{"compound": "CdO₆Sn₅", "system": "two-dimensional structure", "method": "DFT-PBEsol", "average nearest-neighbor distance [angstrom]": 2.164, "out-of-plane distance between the outermost atoms [angstrom]": 2.370, "unit-cell edge length a [angstrom]": 4.172, "mean bond length between the Cd site and its 4 nearest neighbours [angstrom]": 2.188}
{"compound": "Pt3IrSi4", "space_group": "Pm", "system": "-1.5% biaxial strain in the (001) plane", "method": "DFT-PBE", "cell volume per atom [Å³/atom]": 15}
{"compound": "AuCl₆LiRe", "space_group": "R3", "method": "rev-vdW-DF2", "maximum local spin moment [Bohr magnetons]": 2.254}
{"compound": "CdPb₃Se₃Te", "space_group": "Cm", "system": "on the lattice of Pb3GeTeSe3", "method": "MACE-MPA-0 (machine-learned potential)", "lowest optical phonon frequency at Γ (imaginary shown as negative) [cm-1]": 20.57}